Simulation summary

formula & symmetry & case & theory & remark & result & experimental value \\
\hline
Ag$_2$AuIn & F222, no. 22 & - & DFT-LDA & doubtful: it includes the strain energy of another functional's geometry & formation energy referenced to the I4/mmm phases of Au$_3$In and Ag$_3$In -32.19 meV per atom & - \\
AgCuAl2 & Pmmm & (110) surface, 10.2 Å film & DFT-LDA & doubtful: it includes the strain energy of another functional's geometry & γ$_{surf}$ 1.32 J/m² & - \\
ZrSn$_2$SSe$_5$ & P3m1, no. 156 & $\mathrm{In_{Sn}}$ center (site 2 of 2), 1 in every 8 substituted & DFT-LDA & doubtful & total spin magnetic moment of the cell 0.000 μ_B; largest atomic spin magnetic moment 0.000 μ_B & - \\
BiSbSe$_2$Te & R3m, no. 160 & two-dimensional (2D) nanosheet, number of layers: 2 & SCAN & - & E$_{vac}$ − E$_{CBM}$ 4.81 eV & - \\
Hf$_2$Sn$_2$S$_3$Se$_5$ & Pm, no. 6 & $\mathrm{Te_{Se}}$ center (site 2 of 5), 1 in every 10 substituted & r2SCAN+D3(BJ) & - & calculated ε(lowest unoccupied) − ε(highest occupied) 0.000 eV & - \\
KMgScN2 & P-4m2 & neutral Mg vacancy, 40-atom cell & GGA-PBEsol & - & calculated maximum bandgap in the neighbourhood of the Fermi energy 1.370 eV; calculated ε(lowest unoccupied) − ε(highest occupied) 0.000 eV & - \\
rock-salt CsCl & Fm-3m & - & r²SCAN & - & cell parameter a 7.004 Å & a = 7.02 Å (β, rock salt, near transition point, 445 C) \\
Bi$_2$BrCl$_2$I$_3$ & - & two-dimensional (2D) nanosheet & GGA-PBE & doubtful & IP 6.77 eV & - \\
NiAs-type MgTe & P63/mmc & (10-10) surface, 7.2 Å film & HSE & - & E$_{vac}$ − E$_{CBM}$ 3.89 eV & - \\
Ce2NAs & R-3m & - & PET-OMat-S (machine-learned potential) & - & ΔE$_f$ -1.35 eV atom⁻¹ & - \\
Sn$_3$S$_2$Se$_4$ & C2/m, no. 12 & - & PBE+D3(BJ) & - & avg. interlayer spacing 5.955 Å & - \\
(110) double perovskite Ba$_2$ZnMoO$_6$ surface & - & 11.6 Å thick film & GGA-PBE & - & E$_{vac}$ − E$_{CBM}$ 3.48 eV & - \\
Nb$_2$MoSi$_6$ & C222, no. 21 & $\mathrm{Ta_{Nb}}$ center, with 25% tantalum & WC & - & N(E) within ~0.4 eV of E$_F$ 0.306 states/eV per atom & - \\
Ge$_3$SiO$_8$ & C2/m, no. 12 & $\mathrm{Bi_{Ge}}$ center (site 2 of 2), with 16.7% bismuth & HSE & - & calculated ε(lowest unoccupied) − ε(highest occupied) 0.000 eV & - \\
(11$\bar{2}$0) Ga$_2$SbBi surface & R3m, no. 160 & 6.7 Å thick film & GGA-PBE & - & γ$_{surf}$ 0.39 J/m² & - \\
Mn$_3$Ir & - & (0001) thin film, around 8 angstroms thick, outermost manganese swapped out for aluminum & PW91 & - & work function Φ 4.48 eV & - \\
YF3 & P-3m1 & (10-10) surface, 17.0 Å film & GGA-PBE & - & IP 8.73 eV & - \\
K$_2$MgZnF$_6$ & Fm$\bar{3}$m, no. 225 & neutral $\mathrm{Mg_{K}}$ center, 30-site supercell, all Δμ = 0 relative to the elemental phases & GGA-PBE & - & E$_f$ 2.42 eV & - \\
(010) SnGeN$_2$ surface & Ima2, no. 46 & 3.8 Å thick film & GGA-PBEsol & - & IP 5.01 eV & - \\
FeNi & R$\bar{3}$m, no. 166 & neutral $\mathrm{O_{i}}$ center, 32-site supercell & GGA-PBEsol & - & N(E) within ~0.4 eV of E$_F$ 1.110 states/eV per atom; spin polarization near the Fermi level -34.30 % & - \\
(11$\bar{2}$0) InGaAlAs$_3$ surface & P3m1, no. 156 & 6.2 Å thick film & r2SCAN+rVV10 & doubtful: it includes the strain energy of another functional's geometry & γ$_{surf}$ 0.83 J/m² & - \\
Pb5S2Se3 & C2/m & neutral S vacancy, 30-atom cell & GGA-PBEsol & - & calculated ε(lowest unoccupied) − ε(highest occupied) 0.193 eV; calculated maximum bandgap in the neighbourhood of the Fermi energy 0.306 eV & - \\
Al3GaN4 & Pm-3m & neutral N interstitial, 32-atom cell, from the pure elements & DFT-LDA & doubtful: it includes the strain energy of another functional's geometry & E$_f$ 3.76 eV & - \\
(11$\bar{2}$0) LiVO$_2$ surface & R$\bar{3}$m, no. 166 & 8.3 Å thick film & GGA-PBEsol & - & γ$_{surf}$ 1.21 J/m² & - \\
GeSi$_{11}$ & Cm, no. 8 & neutral $\mathrm{v_{Si}}$ center (site 9 of 11), 36-site supercell & r²SCAN & - & average outward displacement of the defect's nearest neighbors -0.104 Å; maximum host-atom displacement Δr$_{max}$ 0.228 Å & - \\
PdNi$_3$ & - & (110) thin film, thickness ≈ 8 Å, indexed as {111} in the underlying cubic cell, Au substituted for the outermost Pd & r²SCAN & - & total magnetic moment per atom 0.63 Bohr magnetons per atom & - \\
K$_5$Te$_3$ & I4/m, no. 87 & - & HSE & - & calculated maximum bandgap in the neighbourhood of the Fermi energy 0.986 eV; calculated ε(lowest unoccupied) − ε(highest occupied) 0.986 eV & - \\
ScGaAl$_2$O$_6$ & Pm, no. 6 & - & GGA-PBEsol & - & cell parameter a 6.041 Å; unit-cell edge length b 3.024 Å; length of lattice vector c 11.74 Å; volumetric mass density 4.232 g/cc; mean nearest-neighbor separation 1.860 Å; conventional unit-cell parameter β 104.5 deg & - \\
Mg$_4$TeSe$_3$ & P$\bar{4}$3m, no. 215 & $\mathrm{Cl_{Se}}$ center, 1 in every 12 substituted & GGA-PBEsol & - & cell parameter a 6.063 Å; average distance from the impurity site to the 4 nearest atoms 2.647 Å; atomic volume change ΔΩ/Ω$_0$ 0.116 % & - \\
(110) BaSrO$_2$ surface & P4/mmm, no. 123 & 5.4 Å thick film & HSE06@PBE & - & calculated smallest direct gap 3.003 eV & - \\
Cu$_4$Cl$_3$Br & P3m1, no. 156 & $\mathrm{Mg_{Cu}}$ center (site 2 of 4), with 25% magnesium & GGA-PBEsol & - & calculated ε(lowest unoccupied) − ε(highest occupied) 0.000 eV & - \\
TaMoN2 & P3m1 & (11-20) surface, 7.7 Å film & r²SCAN & - & N(E) within ~0.2 eV of E$_F$ 0.393 states/eV per atom & - \\